DFT results

We ran PBEsol on Pd₆La₂B(0001) (space group R3̄m) (5.1 Å slab) and found that its surface energy σ is 1.04 J m⁻².
We ran BEEF-vdW on Zn on the Na site in OsNaKCl₆ (space group P312) (on 1 of 6 sublattice sites) and found that its M_tot per cell is 11 μB and its max. atomic spin moment m_s is 1.452 μB.
When Zr₄I₄Br₃Cl (space group P1) is calculated with r2SCAN+D3(BJ)-ATM, the formation energy per atom is -1.50 eV per atom.
We ran vdW-DF on RuK₂Br₆(110) (space group C2/m) (11.7 Å slab) (remark: doubtful: it includes the strain energy of another functional's geometry) and found that its surface energy σ is 0.17 J m⁻².
We ran HSE06 on AgCuBa₂As₂ (space group Amm2) and found that its formation energy per atom is -0.83 eV per atom.
We ran LDA on Ir2NiCu2Al5 (space group Amm2) and found that its N(E) within ~0.4 eV of E_F is 0.295 states/eV per atom.
We ran mBEEF on the (010) surface of Mg5VO6 (space group C2/m) (13.4 Å film) and found that its WF is 3.35 eV.
When ScY₄Sb₅ (space group I4/m) is calculated with SevenNet-l3i5 (machine-learned potential) (remark: without LO-TO splitting), the highest-frequency Γ mode without LO–TO splitting is 179 1/cm.
When Sb substituting for Mg in MgCuSnS4 (space group Imma) (1 in 4) is calculated with WC (remark: doubtful: it includes the strain energy of another functional's geometry), the energy of substitution is 0.96 eV.
We ran HSE06 on Te on the Se site (site 1 of 2) in Sc₂Se₃ (space group Fddd) (on 1 of 24 sublattice sites) and found that its theoretical largest spacing between adjacent energy levels near the Fermi level is 1.365 eV and its theoretical ε(lowest unoccupied) − ε(highest occupied) is 1.365 eV. In the lab, undoped Sc2Se3 (Fddd) shows a band gap of 2.13 eV.
When the (101) surface of MoRh5Ga4 (space group P4/mmm) (11.3 Å film) is calculated with r²SCAN, the WF is 3.97 eV.
When In4S3Se3 (space group Pm) is calculated with HSE06+D3(BJ), the theoretical band gap is 1.19 eV.
When a neutral missing Sr atom in OsSr₂H₆ (space group Fm3̄m) (72-atom cell, chemical potentials of the pure elements) is calculated with PBEsol, the defect formation enthalpy ΔH_f is 6.02 eV.
We ran PBEsol on a neutral missing K atom in AgKRbP (space group P2₁/m) (32-atom cell, chemical potentials of the pure elements) and found that its defect formation enthalpy ΔH_f is 1.38 eV.
We ran WC on Pt₂La₅(001) (space group C2/c) (10.8 Å slab) (remark: doubtful: it includes the strain energy of another functional's geometry) and found that its surface energy σ is 1.13 J m⁻².
We ran r²SCAN on L12 Au₃Pt and found that its N(E) within ~0.4 eV of E_F is 0.460 states/eV per atom and its mixing energy relative to Pt and Au in the Fm3̄m structure is 32.65 meV atom⁻¹.
When Si substituting for Ge in Y2Rh3Ge (space group R-3m) (1 in 4) is calculated with PBEsol, the energy of substitution is -0.50 eV.
When Ag on the Ta site in TaS₂ (space group R3̄m) (on 1 of 8 sublattice sites) is calculated with HSE06+D3(BJ), the N(E) within ~0.4 eV of E_F is 0.357 states/eV per atom.
We ran r²SCAN on Mn on the Ru site in Ir₃Ru (space group P6₃/mmc) (on 1 of 6 sublattice sites) and found that its a-axis lattice constant is 5.451 angstrom, its unit-cell parameter c is 4.364 angstrom, its doped-site bond distance d_avg, averaged over the 12 nearest neighbours is 2.710 angstrom and its relative variation of the volume per atom is -0.055 %.
We ran PBEsol on Bi₅Y₆Te (space group C2/m) and found that its bulk modulus is 61 GPa.
We ran r2SCAN+rVV10 on N substituting for C (site 3 of 8) in Ti3Si5C8 (space group Pm) (1 in 16) and found that its theoretical largest spacing between adjacent energy levels near the Fermi level is 1.303 eV and its theoretical ε(lowest unoccupied) − ε(highest occupied) is 0.061 eV.
We ran PET-OMat-S (machine-learned potential) on Hg on the Ga site (next to 5 Ga, 1 Sn and 6 Ti) in SnGa₅Ti₄ (space group P4/m) (on 1 of 15 sublattice sites) and found that its energy of substitution is 0.92 eV.
When W on the Nb site in half-Heusler CoNbGe (on 1 of 8 sublattice sites) is calculated with r2SCAN+rVV10, the energy of substitution is 2.02 eV.
When Co₃Ru(112̄0) (space group P6̄m2) (5.1 Å slab) is calculated with HISS (remark: doubtful), the WF is 4.37 eV.
When TaHfScO₆(100) (space group P4₂nm) (7.2 Å slab) is calculated with HSE06, the valence band maximum below the vacuum level is 8.72 eV.
We ran HSE06 on Nb on the Zn site in ZnTe (space group P6₄22) (on 1 of 12 sublattice sites) and found that its theoretical largest spacing between adjacent energy levels near the Fermi level is 1.076 eV, its theoretical ε(lowest unoccupied) − ε(highest occupied) is 1.076 eV, its M_tot per cell is 3 μB and its max. atomic spin moment m_s is 2.134 μB. When undoped ZnTe (cubic, F-43m) is measured, the band gap is 2.26 eV (300 K).
We ran LAK on Al₃PdIr₂Zr₃ (space group P6̄2m) and found that its mean atomic volume is 17.9 Å³/atom.
When the (001) surface of ScPdGa (space group Pnma) (3.7 Å film) is calculated with PBEsol, the WF is 4.36 eV.
We ran PET-OMAD-S (machine-learned potential) on YScRhPt (space group P4mm) and found that its formation energy per atom is -1.04 eV per atom.
We ran EAM (force field) on Pd3Ag4 (space group Immm) (remark: without LO-TO splitting) and found that its highest-frequency Γ mode without LO–TO splitting is 190 1/cm.
We ran HSE06 on Tl on the Sn site (3-fold site) in Sn₃O₄ (space group P2₁/c) (on 1 of 12 sublattice sites) (remark: doubtful: it includes the strain energy of another functional's geometry) and found that its energy of substitution is 2.31 eV.
When a (001) thin film of Pt₄YGe (ca. 14 Å thick, in the ordered crystal's own setting, outermost Y sites occupied by Sc) is calculated with HSE06, the theoretical band gap is 0.00 eV.